According to DFT-HSE06, a nearest-neighbor Va(O)–Sn(Si) pair in alpha-quartz SiO2 (charge -1, spin 1/2, about C1 symmetry, nucleus: O with 1 Si at 1.58 Å and 1 Sn at 2.02 Å, 2.02 Å from the atom with the most spin) has a ¹⁷O isotropic hyperfine coupling constant of -28.3 MHz, a ¹⁷O anisotropic HFCC A_aniso (A∥ = A_iso + 2A_aniso) of -4.30 MHz, an eQV_zz/h at the ¹⁷O nucleus of -4.41 MHz, an asymmetry parameter η of 0.60, an atomic spin population (Voronoi partitioning) of 0.027 electrons and a s-projected spin magnetization within the atom's PAW sphere of 0.003 electrons.